Computed values

Calculations on an R-type WS2 homobilayer switching from AbA BcB to AbA CaC stacking by interlayer sliding (at +4% biaxial strain, sites lettered from the bottom, anions in capitals) with LDA (remark: the same calculation in r2SCAN+rVV10 missed its lab check) yield a Frenkel–Kontorova soliton width for a shear wall of 3.39 nm.
Calculations on a parallel bilayer of InSe sliding from AbbA BccB to AbbA CaaC stacking (under a vertical pressure of 2 GPa, sites lettered from the bottom, anions in capitals) with optB86b-vdW (remark: the same calculation in r2SCAN+rVV10 missed its lab check; sensitive to the choice of valence shells) yield a Frenkel–Kontorova soliton width for a shear wall of 2.27 nm.
With r2SCAN+rVV10, we obtain for a stack of two antiparallel PtSe2 monolayers slipping from the AbC AcB to the AbC BaC stacking sequence (under a vertical pressure of 8 GPa, sites lettered from the bottom, anions in capitals) (remark: this method missed its lab check) a Frenkel–Kontorova soliton width for a shear wall of 1.66 nm.
Calculations on an R-type MoSe2 homobilayer switching from AbA BcB to AbA CaC stacking by interlayer sliding (at -4% biaxial strain, sites lettered from the bottom, anions in capitals) with LDA (remark: the same calculation in r2SCAN+rVV10 missed its lab check) yield a Frenkel–Kontorova soliton width for a shear wall of 4.28 nm.
Calculations on a parallel bilayer of BN sliding from Ab Bc to Ab Ca stacking (under a vertical pressure of 1 GPa, sites lettered from the bottom, anions in capitals) with LDA (remark: the same calculation in r2SCAN+rVV10 missed its lab check) yield a Frenkel–Kontorova soliton width for a shear wall of 5.65 nm.
Calculations on a stack of two antiparallel HfSe2 monolayers slipping from the AbC AcB to the AbC BaC stacking sequence (under a vertical pressure of 4 GPa, sites lettered from the bottom, anions in capitals) with LDA (remark: the same calculation in r2SCAN+rVV10 missed its lab check) yield a Frenkel–Kontorova soliton width for a shear wall of 2.68 nm.
With rev-vdW-DF2, we obtain for an antiparallel bilayer of ZrSe2 sliding from AbC AcB to AbC BaC stacking (under a vertical pressure of 1 GPa, sites lettered from the bottom, anions in capitals) (remark: the same calculation in r2SCAN+rVV10 missed its lab check; sensitive to the choice of valence shells) a Frenkel–Kontorova soliton width for a shear wall of 3.60 nm.
Calculations on R-stacked bilayer H-MoTe2 along the AbA BcB → AbA CaC sliding path (at -2% biaxial strain, sites lettered from the bottom, anions in capitals) with LDA (remark: the same calculation in r2SCAN+rVV10 missed its lab check) yield a Frenkel–Kontorova soliton width for a shear wall of 3.45 nm.